Compound & System & Functional & Remark & Quadrupole coupling C_Q of ¹⁷O [MHz] \\
\hline
InGaZnO4 with an amorphous structure & O atom (bonded to 2 In and 1 Ga; 3.97 Å from the defect) at interstitial H (charge -1; as H on metal; nearest metals Zn at 1.7 Å, In at 1.8 Å, Zn at 2.8 Å, In at 2.8 Å and Ga at 2.9 Å) & LAK on r²SCAN geometries & such values missed their lab check; a learned potential made the glass; usually not the lowest form at this charge & 5.40 \\